First-principles data

- calcium thulium hafnium sulfide (CaTm$_2$HfS$_6$) in R3: DFT-HSE06 (remark: 4f levels left out) calculated band gap 3.05 eV
- Cu: the Cu(100) surface with 1 O and 1 H added, structure ffbc4a: our DFT code (PBEsol) energy from the start -0.34 eV
- sodium lanthanum beryllium nitride (NaLaBe$_4$N$_4$) in I422, neutral nitrogen vacancy (V$_\text{N}$), N-rich regime: DFT-r2SCAN defect formation energy 4.75 eV
- PbMgB$_2$O$_6$ in R$\bar{3}$, (10$\bar{1}$4)-oriented surface: r²SCAN+rVV10 semilocal ionisation energy 7.97 eV, semilocal electron affinity 5.39 eV
- Cr³⁺-doped Cs₂KAlCl₆ at 8 GPa: our DFT code and PySCF (cRPA) ²E level 1.179 eV, Stokes shift of ⁴T2 0.164 eV, emission energy 1.179 eV
- cerium rhodium germanide (CeRhGe) in Pnma: DFT-r2SCAN density 8.96 g/cm³, energy above competing phases 25 meV/atom, cohesive energy 5.38 eV/atom, states at Fermi level 0.45 per eV per atom
- intermetallic CaLaPd$_6$ in P4/mmm, hydrogen in an interstitial position (H$_\text{i}$): DFT-r2SCAN binding energy of one added H atom 0.50 eV, volume that one added H atom takes up 3.0 Å³, change of the cell's net moment with one H atom added 0.00 μB
- thorium ruthenium silicide (ThRuSi) in P4/nmm: DFT-PBE volume 20.6 Å³/atom
- Ni$_4$CsH$_2$Se$_2$ in Cmmm: DFT-PBE density 6.39 g/cm³, energy above competing phases 42 meV/atom, cohesive energy 3.59 eV/atom, states at Fermi level 0.84 per eV per atom
- calcium magnesium silicide (Ca$_3$Mg$_4$Si$_4$) in Pm: DFT-r2SCAN net moment 0.00 μB/atom
- cesium rhodium selenide (CsRh$_2$Se$_2$) in I4/mmm: DFT-PBE calculated band gap 0.00 eV
- RbAuF6 in R-3: DFT-r2SCAN energy of formation -1.71 eV/atom
- ZnBe2S3 in Imm2: DFT-r2SCAN density 3.11 g/cm³, energy above competing phases 17 meV/atom, cohesive energy 4.11 eV/atom
- TiNbSi3Sb in Cmcm: DFT-r2SCAN energy of formation -0.47 eV/atom
- Bi$_2$O$_2$S (bismuth oxysulfide) in Pnnm: DFT-r2SCAN volume 18.1 Å³/atom
- Rb$_2$MoO$_4$ (rubidium molybdate) in C2/m: DFT-r2SCAN energy of formation -2.27 eV/atom; vs lab value: formation enthalpy -1493.7 kJ/mol
- half-Heusler copper manganese antimonide: DFT-r2SCAN density 7.08 g/cm³, energy above competing phases 28 meV/atom, cohesive energy 3.35 eV/atom, states at Fermi level 0.09 per eV per atom
- intermetallic La$_3$Tl$_5$ in Cmcm: DFT-PBE net moment 0.00 μB/atom
- Zn2GeSe4 in I-4: HISS calculated band gap by HISS 2.44 eV, calculated excess of the least direct gap over the band gap by HISS 0.00 eV
- YPd3B in Pm-3m: r²SCAN+rVV10 energy of formation -0.62 eV/atom
- titanium niobium carbide (Ti$_2$NbC$_3$) in P$\bar{3}$m1: DFT-r2SCAN density 5.91 g/cm³, energy above competing phases 10 meV/atom, cohesive energy 7.33 eV/atom, states at Fermi level 0.26 per eV per atom
- Al$_2$CuTe$_3$Cl in Cm: HSE06+D3 calculated least direct gap 2.12 eV, density 4.53 g/cm³, energy above competing phases 75 meV/atom
- CaAu2O4 in I41/a: r²SCAN+rVV10 density 9.24 g/cm³, energy above competing phases -219 meV/atom, cohesive energy 4.31 eV/atom
- LaCo2Ga8 in Pbam, compare: mixture: RPBE against the same mixture energy in RPBE above the mixture of its competing phases -8 meV per atom
- SnSe, doped with 10^18 cm⁻³ Na, grown at 340 °C with anion share 1: HSE (33% exact exchange) defect energies in mass action (remark: in holes, at the solubility limit) log10 of the doping limit per cm³ 18.98
- beryllium tungsten oxide (Be$_4$WO$_7$) in P6$_3$mc, ion: Cu, by: interstitial, directions: 1: r²SCAN (on a learned potential's structures, which DFT didn't relax again where its forces were small, with any size correction from that potential's own relaxations) migration barrier for interstitial Cu 2.78 eV
- SnInIrLaGe in P4/nmm, (001)-oriented surface: learned potential, on a structure that it relaxed and DFT didn't adsorption energy of C by a learned potential, which relaxed the structure 2.75 eV, adsorption energy of CH3 by a learned potential, which relaxed the structure 0.55 eV, adsorption energy of C less that of CH3 by a learned potential, which relaxed the structure 2.20 eV
- Y5Pd2Tl in I4/mcm: DFT-r2SCAN volume 26.1 Å³/atom
- intermetallic WIr$_2$ in C2/c: DFT-r2SCAN density 21.47 g/cm³, cohesive energy 7.65 eV/atom, states at Fermi level 0.894 per eV per atom
- CeN$_2$H$_2$ in P$\bar{1}$, spin polarization neglected: r²SCAN+rVV10 energy of formation -0.92 eV/atom
- SiC: 4H-SiC with 3 C and 1 H added, and 1 Si removed, in charge state +1, structure 1fb3d9: our DFT code (PBEsol) energy from the start -9.18 eV
- tin tungsten oxide (Sn$_2$WO$_5$) in C2/m: r²SCAN+rVV10 hole self-trapping energy 0.40 eV, depth of the self-trapped hole's level 1.33 eV